DFT results

As measured, AgCl (face centered cubic, Fm-3m) has a Young's modulus of 19.98 GPa. As measured, AgCl (rock salt, Fm-3m) has a Poisson's ratio of 0.415 (293 K, Hill average of single-crystal constants, ultrasonic pulse). As measured, AgCl (rocksalt, Fm-3m) has a shear modulus of 8.1 GPa. SevenNet-0 (machine-learned potential) gives AgCl [F-43m] a Hill-averaged shear modulus GH of 4.53 GPa, a modulus of elasticity (Hill average) of 13.03 GPa, a C11 of 37.27 GPa, a C12 of 33.70 GPa, a C44 of 8.29 GPa and a Poisson's ratio νH in the Hill approximation of 0.438. MACE-MPA-0 (machine-learned potential) predicts that MoFe6Co [P-6m2] has a Hill-averaged shear modulus GH of 13.83 GPa, a modulus of elasticity (Hill average) of 39.26 GPa, a C11 of 122.7 GPa, a C12 of 121.5 GPa, a C13 of 21.08 GPa and a C33 of 161.5 GPa. LDA predicts that ordered InSe0.75S0.25 [P3m1] has a Hill-averaged shear modulus GH of 16.14 GPa, a modulus of elasticity (Hill average) of 41.20 GPa, a C11 of 74.10 GPa, a C12 of 26.11 GPa and a C13 of 15.75 GPa. PET-OMat-S (machine-learned potential) predicts that TaNbVN3 [P3m1] has a Hill-averaged shear modulus GH of 212.6 GPa, a modulus of elasticity (Hill average) of 521.9 GPa, a C11 of 601.2 GPa, a C12 of 165.3 GPa, a C13 of 152.1 GPa and a C33 of 743.1 GPa. PET-OMat-S (machine-learned potential) gives NbMoRu6 [P4/mmm] a Hill-averaged shear modulus GH of 126.7 GPa, a modulus of elasticity (Hill average) of 328.5 GPa, a C11 of 375.6 GPa, a C12 of 214.7 GPa, a C13 of 216.7 GPa and a C33 of 371.9 GPa. SevenNet-0 (machine-learned potential) gives Zn2Sc2O5 [P63/mmc] a Hill-averaged shear modulus GH of 48.45 GPa, a modulus of elasticity (Hill average) of 130.6 GPa, a C11 of 228.8 GPa, a C12 of 143.0 GPa, a C13 of 80.62 GPa and a C33 of 226.5 GPa. MACE-MPA-0 (machine-learned potential) predicts that TaSi5C6 [P3m1] has a Hill-averaged shear modulus GH of 119.4 GPa, a modulus of elasticity (Hill average) of 300.1 GPa, a C11 of 385.5 GPa, a C12 of 124.5 GPa, a C13 of 94.18 GPa and a C33 of 454.0 GPa. PBEsol gives BaCdF4 [R-3m] a Hill-averaged shear modulus GH of 14.21 GPa, a modulus of elasticity (Hill average) of 40.22 GPa, a C11 of 88.22 GPa, a C12 of 76.38 GPa and a C13 of 66.45 GPa. SevenNet-0 (machine-learned potential) predicts that ThRu2Ge2 [I4/mmm] has a Hill-averaged shear modulus GH of 31.31 GPa, a modulus of elasticity (Hill average) of 87.58 GPa, a C11 of 201.1 GPa, a C12 of 112.4 GPa, a C13 of 116.5 GPa and a C33 of 199.4 GPa. MACE-MPA-0 (machine-learned potential) gives Pb2TiMnO6 [P4/mmm] a Hill-averaged shear modulus GH of 84.18 GPa, a modulus of elasticity (Hill average) of 214.9 GPa, a C11 of 260.6 GPa, a C12 of 105.3 GPa, a C13 of 109.3 GPa and a C33 of 270.7 GPa. PET-MAD-S 1.6 (machine-learned potential) gives MgPt3N3F3 [Pm] a Hill-averaged shear modulus GH of 35.41 GPa and a modulus of elasticity (Hill average) of 95.02 GPa. PET-OMat-S (machine-learned potential) gives ordered Sn1.5Ge0.5C [Cm] a Hill-averaged shear modulus GH of 47.05 GPa, a modulus of elasticity (Hill average) of 117.7 GPa, a Poisson's ratio νH in the Hill approximation of 0.251, a HV (empirical estimate) of 7.105 GPa, a longitudinal acoustic velocity (polycrystalline average) of 4.769 km s⁻¹ and an isotropic aggregate VS of 2.751 km s⁻¹.